Simulation summary

Calculations on one H2O molecule on free-standing monolayer h-BN with a triangular nine-atom hole (six B and three N) whose 9 rim atoms each carry one H (in its physisorption well on the way in) with HSE06-D3(BJ) on r2SCAN+rVV10 geometries yield a calculated gap between the filled and empty levels at Γ (in a periodic sheet of 96 atoms) of 5.23 eV.